Calculated properties

Ca$_{2}$Pd(10$\bar{1}$0) surface [P$\bar{6}$2m], 20.5 Å film
functional: HSE03+SOC
theoretical bandgap energy: 0.00 eV